DFT results

CrOSe<sub>2</sub>U [C2/m]; r2SCAN meta-GGA; states at the Fermi level per eV per atom of its element (Cr 3d): 0.32; states at the Fermi level per eV per atom of its element (U 6d): 0.12; states at the Fermi level per eV per atom of its element (U 5f): 2.37; states at the Fermi level per eV per atom of its element (O 2p): 0.061; states at the Fermi level per eV per atom of its element (Se 4p): 0.097